gas-phase reaction SiH3(NsBu2) → SiH2(NsBu2) + H by PBE0-D3(BJ) → Si-H distance to the leaving ligand in the reactant 1.496 Å, total Wiberg-Mayer bond order to the leaving ligand 0.89, relaxed force constant of the bond that breaks 265 N/m, Bader charge on the leaving ligand in the reactant -0.69 e, electronic dissociation energy to unrelaxed fragments 369 kJ/mol